Calculated properties

Cu at an W site in a-W50Si20N30 (unweighted average over sites) was studied in PBEsol on r2SCAN geometries (remark: not checked against measurements; a learned potential made the glass; some hops differ from the host atom's; only 2 sites gave a value; sites were chosen for an easy hop of the host's atom), where its binding energy to a neighbouring W vacancy (positive if they attract) equals 0.10 eV.
Within RPBE on r2SCAN geometries, Ge on W's site in amorphous W39Si23N38 (mean over sites) (remark: not checked against measurements; a learned potential made the glass; some hops don't start from their lowest state; some hops differ from the host atom's; sites were chosen for an easy hop of the host's atom) is found to have a binding energy to a neighbouring W vacancy (positive if they attract) of 0.20 eV.
Within r²SCAN, Ti at an W site in a-W4N (unweighted average over sites) (remark: not checked against measurements; a learned potential made the glass; only 2 sites gave a value; sites were chosen for an easy hop of the host's atom) is found to have a binding energy to a neighbouring W vacancy (positive if they attract) of 0.11 eV.
Within PBEsol on r2SCAN geometries, Be at an W site in a-WN (unweighted average over sites) (remark: not checked against measurements; a learned potential made the glass; some hops differ from the host atom's; only 1 site gave a value; sites were chosen for an easy hop of the host's atom) is found to have a binding energy to a neighbouring W vacancy (positive if they attract) of 1.09 eV.
Within r²SCAN, Si on W's site in amorphous W64B20N16 (mean over sites) (remark: not checked against measurements; a learned potential made the glass; some hops differ from the host atom's; sites were chosen for an easy hop of the host's atom) is found to have a binding energy to a neighbouring W vacancy (positive if they attract) of -0.14 eV and an activation energy of the vacancy hop relative to W's own (barrier difference less binding) of -0.45 eV.
Al at an W site in a-W39Si23N38 (unweighted average over sites) was studied in PBEsol on r2SCAN geometries (remark: not checked against measurements; a learned potential made the glass; some hops don't start from their lowest state; sites were chosen for an easy hop of the host's atom), where its binding energy to a neighbouring W vacancy (positive if they attract) equals 0.14 eV and its activation energy of the vacancy hop relative to W's own (barrier difference less binding) equals -1.18 eV.